Computed values

- Rh1 Te4 Zr1 (P2/m): r2SCAN+rVV10 mass per unit volume 6.94 g/cc, formation energy with respect to competing phases 44 meV atom⁻¹, cohesive energy 4.36 eV atom⁻¹, density of states at the Fermi energy 0.31 per eV per atom
- Cd8 Nb5 O28 Os3 (R-3m): r²SCAN mass per unit volume 7.20 g/cc, cohesive energy 5.22 eV atom⁻¹
- Mo4 O14 Tc1 (R-3m): r2SCAN+U largest local moment 0.90 μB, net magnetization 0.00 T, magnitude of the spin polarization at the Fermi level 0.00 %, energy advantage of parallel spin alignment over the best alternative arrangement -130 meV per magnetic atom
- tungsten hemiboride (W2B) (I4/mcm): r²SCAN bulk modulus B 349 GPa
- Ir1 S3 Sc1 (C2/m): r2SCAN+rVV10 average volume per atom 18.8 Å³ per atom
- As1 Ga1 O5 Si1 (P1): r2SCAN+rVV10 formation energy per atom -2.18 eV atom⁻¹
- Ag4 O5 Ru1 (P-1): r²SCAN mass per unit volume 7.44 g/cc, formation energy with respect to competing phases 1 meV atom⁻¹, cohesive energy 3.67 eV atom⁻¹
- Ru1 Si1 Ti2 (F-43m): r²SCAN net magnetic moment μ 0.50 μB/atom
- Ge2TaO6 (C2): r²SCAN net magnetic moment μ 0.00 μB/atom
- Ca3 Sc1 (P4/mmm): r²SCAN average volume per atom 37.4 Å³ per atom
- Cr3SiTe3 (Cm): r²SCAN mass per unit volume 6.01 g/cc, formation energy with respect to competing phases 481 meV atom⁻¹, cohesive energy 3.06 eV atom⁻¹, density of states at the Fermi energy 0.54 per eV per atom
- Ge2 N5 Ti1 Zr1 (C2/m): r²SCAN net magnetic moment μ 0.00 μB/atom